## beta-MgMoO4 (C2/m), Cu substituting for Mg (site 1 of 2), 1 in 4
PBEsol+DMFT results
largest lasting moment of a d shell in the paramagnet: 0.931 μB
largest instantaneous moment of a d shell: 0.985 μB

## CrHf4N5 (R-3m), neutral N-site vacancy (site 1 of 3), 40-atom host supercell
PBEsol+DMFT results
largest lasting moment of a d shell in the paramagnet: 2.302 μB
largest instantaneous moment of a d shell: 2.669 μB

## trirutile O6Ta2V, (100) slab, 4.8 Å thick film
PBEsol+DMFT results
remark: not the ground state
largest lasting moment of a d shell in the paramagnet: 2.868 μB
largest instantaneous moment of a d shell: 2.965 μB

## Ni2PtF8 (C2/m), (001) surface, 8.3 Å film
PBEsol+DMFT results
remark: not the ground state
largest lasting moment of a d shell in the paramagnet: 1.935 μB
largest instantaneous moment of a d shell: 1.953 μB

## MnFe2Ni (P-6m2)
PBEsol+DMFT results
largest lasting moment of a d shell in the paramagnet: 2.902 μB
largest instantaneous moment of a d shell: 3.283 μB

## CrGe2O8V (Imm2)
PBEsol+DMFT results
largest lasting moment of a d shell in the paramagnet: 2.888 μB
largest instantaneous moment of a d shell: 3.071 μB

## BaMnP2Rh (I-4m2)
PBEsol+DMFT results
largest lasting moment of a d shell in the paramagnet: 0.598 μB
largest instantaneous moment of a d shell: 2.061 μB
mass enhancement of the quasiparticles: 1.469

## HfZr3MoC5 (R3m)
PBEsol+DMFT results
largest lasting moment of a d shell in the paramagnet: 0.131 μB
largest instantaneous moment of a d shell: 1.751 μB

## geikielite (MgO3Ti) (R-3), Cu substitutional on Ti, with 25% copper
PBEsol+DMFT results
largest lasting moment of a d shell in the paramagnet: 0.450 μB
largest instantaneous moment of a d shell: 0.995 μB

## davemaoite (CaO3Si) (Pm-3m), Pd substitutional on Ca, with 25% palladium
PBEsol+DMFT results
largest lasting moment of a d shell in the paramagnet: 1.754 μB
largest instantaneous moment of a d shell: 1.812 μB

## Fe5Ni6Ge (Immm), (001) surface, 5.2 Å film
PBEsol+DMFT results
largest lasting moment of a d shell in the paramagnet: 2.722 μB
largest instantaneous moment of a d shell: 2.869 μB

## Pd2Se3SnTe3 (Cm), neutral Pd-site vacancy (site 1 of 2), 27-atom host supercell
PBEsol+DMFT results
largest lasting moment of a d shell in the paramagnet: 0.052 μB
largest instantaneous moment of a d shell: 0.869 μB

## Mo3N6W2Zr (P312)
PBEsol+DMFT results
largest lasting moment of a d shell in the paramagnet: 0.127 μB
largest instantaneous moment of a d shell: 1.661 μB
mass enhancement of the quasiparticles: 1.069

## MgMnPd6 (I4mm), (100) slab, 3.9 Å thick film
PBEsol+DMFT results
largest lasting moment of a d shell in the paramagnet: 4.249 μB
largest instantaneous moment of a d shell: 4.309 μB

## Al12Mo (Im-3)
PBEsol+DMFT results
largest lasting moment of a d shell in the paramagnet: 0.057 μB
largest instantaneous moment of a d shell: 1.694 μB

## Fe (Fm-3m), substitutional Ir impurity, 1/27 substitution
PBEsol+DMFT results
largest lasting moment of a d shell in the paramagnet: 0.712 μB
largest instantaneous moment of a d shell: 1.964 μB